ICl3 [P212121] | HSE06+D3 | E_form: -0.28 eV/atom [experimental value: ICl3 (P-1): formation enthalpy = -89.5 kJ/mol, or -0.232 eV/atom (298 K)]